Simulation summary

Calculations on the In-Au pair (In(Si)–Au(Si)) in diamond cubic Si in Fd-3m, cubic (in its lowest form at each charge) with DD-r²SCAN (remark: the spin is unsure) yield a lowest eigenvalue of the elastic dipole tensor in charge state 0 (positive for lattice expansion) of 1.6 eV, a second-largest principal component of the elastic dipole tensor for charge state 0 (positive if the defect expands the lattice) of 12.4 eV and a maximum eigenvalue of the elastic dipole tensor P_ij for q = 0 (positive = expansive) of 12.4 eV.

With r²SCAN molecular dynamics, we obtain for a knocked-on gallium atom in GaP in F-43m, cubic (bonded to 4 P, 144-atom cell at 0 K, kicked along [0.27 -0.77 1], 48° from pointing at a bonded neighbour, on a line that passes 0.9 Å from the Ga atom 3.8 Å ahead) (remark: not checked against measurements) a stored energy E_stored of the relaxed displacement damage from a primary knock-on atom of 13.1 eV of 6.42 eV and a stored energy E_stored of the relaxed displacement damage from a primary knock-on atom of 14.3 eV of 6.42 eV.